Calculated properties

free-standing (001) slab of polar orthorhombic (Pca21) ZrO2 with 6 cation layers, Ce-doped in the outermost cation plane of the positive polar face, 1 Zr replaced per 1×2 cell of 53 Å², 2 OH⁻ per cell added to that face and 2 H⁺ to the negative face, polar axis c by one-shot HSE06 on r2SCAN+rVV10 orbitals and geometries (remark: the same calculation in r2SCAN+rVV10 missed its lab check) -> segregation energy of Ce from the film's middle, negative if favorable -0.445 eV per Ce